crystal; symmetry; case; method; CBM depth below vacuum [eV]
orthorhombic Cd2 Mg1 S3; Cmc21; (100) surface, d_slab = 12.2 Å; GGA-PBEsol; 4.19
TlIn4I5; Immm; (100) surface, 7.2 Å film; HSE06; 3.28